tetragonal VPtGa (space group I4mm, #107), (110) facet, 3.9 Å thin film by GGA-PBEsol => γ_surf 1.90 J/m2
trigonal PdAs2O6 (space group P-31m, #162), (11-20) facet, 4.9 Å thin film by GGA-PBEsol => VBM depth below vacuum 7.42 eV
TaAu, thin film exposing the (101) face, approximately 12 Å thick, {111} in cubic notation by r²SCAN => electronic DOS in a window of about ±0.2 eV centered on the Fermi energy 0.680 states/eV per atom
orthorhombic In4ClI3 (space group Cmmm, #65), Cd_In (next to 1 Cl and 5 I), 1-in-16 replacement by DD-r2SCANH (remark: doubtful: the cells may differ in a second way, such as a distortion that only some of them made, so their differences needn't come from the stated change) => calculated largest energy gap near the Fermi level 1.186 eV, calculated E_LUMO − E_HOMO 1.186 eV
orthorhombic NiAg11Sn4 (space group Pmm2, #25), Au_Ag (site 1 of 7), 1-in-22 replacement by PET-MAD-S 1.6 (machine-learned potential) => substitution energy E_sub -0.19 eV
tetragonal Tl2ZnF4 (space group I4/mmm, #139), (100) facet, 6.2 Å thin film by HSE => conduction band minimum below the vacuum level 2.72 eV
tetragonal Ti2Al (space group I4/mmm, #139), Cd_Al, 1-in-9 replacement by GGA-PBEsol => electronic DOS in a window of about ±0.4 eV centered on the Fermi energy 0.924 states/eV per atom
hexagonal V2Fe3Si (space group P6_3/mmc, #194), (10-10) facet, 4.0 Å thin film by r2SCAN+rVV10 (remark: doubtful) => electronic DOS in a window of about ±0.2 eV centered on the Fermi energy 0.672 states/eV per atom, spin polarization around the Fermi energy -5.97 %, maximum site-projected spin moment 3.164 μ_B
CoNi (space group Pnma), (100) surface, 8.5 Å film by GGA-PBEsol => work function 4.99 eV
tetragonal Au14AgAl (space group P4/mmm, #123) by r²SCAN => cell parameter a 5.811 Å, c-axis lattice parameter 8.222 Å
Au2CuSn (space group R3m), Zn substituting for Au (11-fold site), 12.5% Zn by GGA-PBEsol => electronic DOS in a window of about ±0.4 eV centered on the Fermi energy 0.345 states/eV per atom
monoclinic SrV3O8 (space group C2/m, #12), (110) facet, 9.3 Å thin film by LDA => conduction band minimum below the vacuum level 4.59 eV
trigonal Pd7SeTe8 (space group P3m1, #156), two solute atoms near each other by r²SCAN => minimum distance between the two selenium atoms 3.195 Å
BaMnFeAs2 (space group I-4m2) by GGA-PBEsol (remark: doubtful) => enthalpy of formation -0.60 eV per atom
cubic InGa2 (space group Fd-3m, #227), Hg_In, 1-in-8 replacement by HSEsol (remark: doubtful) => electronic DOS in a window of about ±0.4 eV centered on the Fermi energy 0.394 states/eV per atom
CrB-type ZrAl (space group Cmcm) by SG4 => electronic DOS in a window of about ±0.4 eV centered on the Fermi energy 0.810 states/eV per atom
SrCaMgPSb (space group Cmc21) by SevenNet-l3i5 (machine-learned potential) => volume 28.7 A^3/atom
CaY2Se4 (space group P2/m) by r²SCAN => cell parameter a 7.046 Å, unit-cell edge length b 4.134 Å, c-axis lattice parameter 7.184 Å
Hf3S3Se2Te, freestanding sheet by HSE => conduction band minimum below the vacuum level 4.74 eV
MgLa2Rh3Ge4 (space group P-4m2), neutral Rh vacancy (5-fold site), 30-atom cell, from the pure elements by HSE (remark: doubtful: it includes the strain energy of another functional's geometry) => ΔE_f 2.08 eV
tetragonal MgInAl (space group P4/nmm, #129), (100) facet, 7.7 Å thin film by HSE12s => calculated electronic band gap 0.00 eV
orthorhombic SrLa5In6 (space group Immm, #71), (001) facet, 8.3 Å thin film by HSE => calculated electronic band gap 0.00 eV
SrCaCr2O8 (space group I-4m2), (100) surface, 7.4 Å film by HSEsol => conduction band minimum below the vacuum level 4.23 eV
orthorhombic CaLaIrCu (space group Amm2, #38), (110) facet, 8.6 Å thin film by GGA-PBEsol => electronic DOS in a window of about ±0.2 eV centered on the Fermi energy 0.537 states/eV per atom
monoclinic MgAl2Se2S2 (space group C2, #5) by GGA-PBEsol => electron effective mass 0.22 m_0
tetragonal InCu5Ga2 (space group I4/mmm, #139) by mBEEF => electronic DOS in a window of about ±0.4 eV centered on the Fermi energy 0.224 states/eV per atom
tetragonal Ba2MoO4 (space group I4/mmm, #139) by GGA-PBEsol => enthalpy of formation -2.55 eV per atom
hexagonal MoWS2Te2 (space group P-6m2, #187) by rev-vdW-DF2 => calculated E_LUMO − E_HOMO 0.000 eV
Ca4Ag2Ga (space group R-3m) by GGA-PBEsol => min. optical phonon freq. at Γ (imag. as negative) 60.15 cm-1
monoclinic Al5NAs4 (space group Cm, #8) by PET-MAD-S 1.6 (machine-learned potential) => min. optical phonon freq. at Γ (imag. as negative) 92.03 cm-1
L12 MnNi3 (space group Pm-3m, #221), Nb_Ni, 1-in-24 replacement by r²SCAN => substitution energy E_sub 0.51 eV
AgNCO (space group P21/m), Ge substituting for Ag, 1 in 8 by DD-r2SCANH (remark: doubtful) => calculated largest energy gap near the Fermi level 2.308 eV